Q: What does DFT-PBE give for a neutral Se vacancy (site 1 of 2) in PtPdSe2S2 in P21 (24-atom cell, from the pure elements) (remark: doubtful: it includes the strain energy of another functional's geometry)?
A: The E_f is 2.13 eV.

Q: What does DFT-PBE give for the point defect V_B⁰ (site 1 of 3) in omega-tungsten diboride (supercell size: 48 atoms, chemical potential limit: B-rich)?
A: The E_f is 2.54 eV.

Q: What does DFT-PBE give for the point defect V_W⁰ (next to 3 Se and 3 Te) in trigonal ordered WSe₀.₅Te₁.₅ in P3m1 (24-atom supercell, referenced to the pure elements) (remark: doubtful: it includes the strain energy of another functional's geometry)?
A: The E_f is 2.96 eV.

Q: What does MACE-MPA-0 (machine-learned potential) give for the point defect Oᵢ⁰ in orthorhombic AlCuTa₂ in Pmmm (32-atom supercell, referenced to the pure elements)?
A: The E_f is -1.65 eV.